{"formula": "LuSe2", "sg": "Pmmn", "case": "-1.5% uniaxial strain along [100]", "xc": "GGA-PBEsol", "longest Lu–neighbour distance in the first coordination sphere [Å]": 2.978, "average strain perpendicular to the loading direction [%]": 0.519}